Crystal  Symmetry  System  Method  Remark  Result
Mn4Pd5Ag  P4/mmm  Fe substituting for Mn (next to 1 Ag, 5 Mn and 8 Pd), 25% Fe  HSE  not the ground state  density of states within about 0.4 eV of the Fermi level 0.308 states/eV per atom; spin polarisation near the Fermi level -23.19 %; net spin moment of the cell 18.47 μB; largest spin moment on one atom 4.498 μB
Zr2Ti5NiSi8  Pm  neutral Ti-on-Si antisite (site 8 of 8), 32-atom cell  HISS  -  density of states within about 0.4 eV of the Fermi level 0.409 states/eV per atom
V₂TiMoS₈  No. 25  -  rVV10  -  density of states within about 0.4 eV of the Fermi level 0.516 states/eV per atom; spin polarisation near the Fermi level 18.01 %; shear modulus (Hill average) 25.37 GPa; Young's modulus (Hill average) 65.52 GPa; largest spin moment on one atom 0.779 μB; Poisson's ratio (Hill average) 0.292
Y₂Ir₄RhB₄  No. 69  C atom occupying a B lattice site (C_{B}), 8.33% C  r2SCAN-L  doubtful: the average over energy may be far from the value at the Fermi level itself, and can even change the other way  density of states within about 0.4 eV of the Fermi level 0.295 states/eV per atom
C15 NbCr2  Fd-3m  V substituting for Cr, 1 in 16  r²SCAN  -  density of states within about 0.4 eV of the Fermi level 0.958 states/eV per atom
Au12AgIn3  Amm2  neutral Au vacancy (site 2 of 6), 32-atom cell  r2SCAN+SOC  -  density of states within about 0.4 eV of the Fermi level 0.306 states/eV per atom
VSi2  I4/mmm  Ge substituting for Si, 1 in 18  GGA-PBEsol  -  density of states within about 0.4 eV of the Fermi level 0.430 states/eV per atom
Fe₆CoGe  No. 123  -  r²SCAN  -  density of states within about 0.4 eV of the Fermi level 0.534 states/eV per atom; spin polarisation near the Fermi level -39.91 %; largest spin moment on one atom 2.799 μB
SrLaRu₂Ge₂  No. 99  -  GGA-PBEsol  -  density of states within about 0.4 eV of the Fermi level 0.657 states/eV per atom
V6FeIr  Pm-3  -  r2SCAN-L  -  density of states within about 0.4 eV of the Fermi level 0.792 states/eV per atom
Ni₃Cu₄  No. 139  neutral H in an interstitial position (Hᵢ), 35-atom cell  GGA-PBEsol  -  density of states within about 0.4 eV of the Fermi level 0.986 states/eV per atom; spin polarisation near the Fermi level -16.15 %; net spin moment of the cell 2.808 μB; largest spin moment on one atom 0.344 μB
α-Pt₂Si  -  Zn atom occupying a Pt lattice site (Zn_{Pt}), 12.5% Zn  MN12-SX  -  density of states within about 0.4 eV of the Fermi level 0.241 states/eV per atom